## bixbyite In2O3 [Ia-3], Ru on In's site, S6-symmetric In site, charge +2, 3 unpaired electrons
HSE06 results
Ru self-force constant along the softest principal axis: 25.0 eV/Å²
intermediate principal on-site spring constant k_mid of ruthenium: 34.6 eV/Å²
on-site force constant of Ru along the stiffest direction: 34.6 eV/Å²